Task: estimate the r2SCAN on HSE06 geometries result for Cu on Zn's site next to Ga on Zn's site in wurtzite ZnO (space group P63mc) (charge +1, spin 1/2, about C1 symmetry, nucleus: Cu with 4 O at 1.91 to 2.20 Å, part of the defect and with the most spin) (remark: transition-metal guests' couplings missed their lab check; the orbital term is left out, and may be large).
Answer: ⁶³Cu anisotropic hyperfine constant b (A∥ = a + 2b) -245 MHz